First-principles data

compound & symmetry & method & magnitude of ms(Pu) with SOC [μ_B] \\
\hline
Ba4PuS6 & R-3c & r2SCAN+rVV10 & 3.77 \\